Calculated properties

rhombohedral Os$_{5}$Ru$_{4}$As$_{6}$ in R3, #146 by N12 (remark: doubtful: it includes the strain energy of another functional's geometry) → heat of formation 0.09 eV/atom
rhombohedral PtCu$_{6}$ in R$\bar{3}$, #148 by PBEsol → heat of formation -0.07 eV/atom
orthorhombic ordered InP$_{0.25}$As$_{0.25}$Sb$_{0.5}$ in Amm2, #38 by PET-OMAD-S (machine-learned potential) → heat of formation -0.11 eV/atom
orthorhombic Zr$_{4}$Ti$_{2}$Ge$_{3}$ in Amm2, #38 by PBEsol → heat of formation -0.63 eV/atom
orthorhombic ScTi$_{3}$ in Cmcm, #63 by MACE-MPA-0 (machine-learned potential) → heat of formation 0.06 eV/atom
monoclinic ordered Ta$_{2.5}$Nb$_{0.5}$S$_{4}$ in Pm, #6 by rMS-RPBEl (remark: doubtful: it includes the strain energy of another functional's geometry) → heat of formation -0.92 eV/atom
tetragonal ordered Ir$_{3}$Sn$_{0.75}$Ge$_{0.25}$ in P$\bar{4}$2m, #111 by r²SCAN → heat of formation 0.04 eV/atom
orthorhombic La$_{2}$Ir$_{2}$Ni in Immm, #71 by r²SCAN+rVV10 → heat of formation -0.59 eV/atom
hexagonal MgO (magnesia) in P6$_{3}$mc, #186 by MACE-MPA-0 (machine-learned potential) → heat of formation -2.75 eV/atom; vs observed: MgO (periclase, Fm-3m): formation enthalpy -601.24 kJ/mol, or -3.1157 eV/atom (298.15 K)
tetragonal Ti$_{2}$TaGe$_{2}$ in P4/mbm, #127 by MS2 (remark: doubtful: it includes the strain energy of another functional's geometry) → heat of formation -0.68 eV/atom
cubic IrRhZnAl in P$\bar{4}$3m, #215 by r²SCAN+SOC (remark: doubtful: it includes the strain energy of another functional's geometry) → heat of formation -0.75 eV/atom
monoclinic ordered Hf$_{2.5}$Zr$_{0.5}$Fe$_{4}$In in C2/m, #12 by HSE06 → heat of formation 0.28 eV/atom
trigonal Ca$_{2}$MgAg$_{3}$ in P$\bar{3}$m1, #164 by BEEF-vdW (remark: doubtful: it includes the strain energy of another functional's geometry) → heat of formation -0.27 eV/atom
tetragonal Co$_{2}$ZnAl$_{3}$ in P4/mmm, #123 by HSE06 (remark: doubtful: it includes the strain energy of another functional's geometry) → heat of formation -0.33 eV/atom
tetragonal YZrN$_{2}$ in P4/mmm, #123 by PET-OMat-S (machine-learned potential) → heat of formation -1.78 eV/atom
rhombohedral ordered Cs$_{0.5}$Rb$_{0.5}$BrF$_{6}$ in R$\bar{3}$m, #166 by PET-MAD-S 1.6 (machine-learned potential) → heat of formation -1.63 eV/atom